DFT results

formula & space group & case & theory & result \\
\hline
Ru$_{5}$Ag$_{2}$ & I4/mmm, tetragonal & fixed Ag$_{2}$Cu$_{5}$ cell & MACE-MPA-0 (machine-learned potential) & lowest optical phonon at the zone centre (negative if imaginary) 95.63 cm⁻¹ \\
AlGa$_{4}$N$_{4}$As & Imm2, orthorhombic & - & DFT-r2SCAN & volume 13.0 Å³/atom \\
Zn$_{2}$Ni$_{3}$La & Cmmm, orthorhombic & - & MACE-MPA-0 (machine-learned potential) & volume 15.6 Å³/atom \\
Ga5N2As2Sb & R3m & - & EV93 & calculated band gap 0.00 eV \\